First-principles data

compound; space group; system; functional; cell volume per atom [Å^3/atom]
MgTiN2; R-3m; at 3 GPa; MS-PBEl; 10
Cd3HgTe4; R3m; +0.75% uniaxial strain along [1-100]; Stillinger-Weber (force field); 34
BaCdOPo; P6₃mc; +2.25% biaxial strain in the (10-10) plane; PET-MAD-S 1.6 (machine-learned potential); 30
AlNiPtTi; F4̄3m; at 8 GPa; SevenNet-l3i5 (machine-learned potential); 14
In2Al2PBi3; R3m; -; PET-OMAD-S (machine-learned potential); 31
CuHfTa; P4/mmm; -; DFT-LDA; 17
NbSi₄VW₂; Pmm2; -; r2SCAN meta-GGA; 15
Al₃NbNi₂; P4/mmm; -; DFT-LDA; 13